Computed values

Crystal & Symmetry & Method & Calculated VBM–CBM gap [eV] \\
\hline
rhombohedral K$_8$SrCaW$_4$ReO$_{20}$(AsO$_4$) & R3, #146 & HSE06 hybrid DFT & 4.10 \\
CsLiMg3Co8Si16O40F8 & C2 & r²SCAN+U+rVV10 & 3.48 \\
rhombohedral nickel thorium tin fluoride (NiTh$_2$SnF$_4$) & R3m, #160 & HSE06 hybrid DFT & 0.63 \\
KAlSi & P4/nmm & HSE06 hybrid DFT & 0.00 \\
orthorhombic sodium tantalum tungsten nitride (NaTaWN$_4$) & Pnma, #62 & r2SCAN meta-GGA & 0.91 \\
monoclinic CuCo(SCN)$_4$ & P2/m, #10 & HSE06 hybrid DFT & 0.98 \\
orthorhombic ordered Sr$_{0.5}$Ca$_{0.5}$RuOsAs$_2$ & C222, #21 & r2SCAN meta-GGA & 0.00 \\
trigonal cadmium tantalum oxide (Cd$_4$Ta$_2$O$_9$) & P$\bar{3}$c1, #165 & an optimally tuned hybrid with spin-orbit coupling & 4.39 \\
orthorhombic barium magnesium oxide (Ba$_2$Mg$_3$O$_5$) & Pmmn, #59 & r2SCAN meta-GGA & 3.31 \\
cubic Ba$_4$SiP$_4$ & P$\bar{4}$3n, #218 & an optimally tuned hybrid with spin-orbit coupling & 1.92 \\
monoclinic magnesium beryllium hydride (MgBe$_2$H$_6$) & P2$_1$/c, #14 & HSE06 hybrid DFT & 5.79 \\
Sr5O3 & Pmmn & r2SCAN meta-GGA & 0.00 \\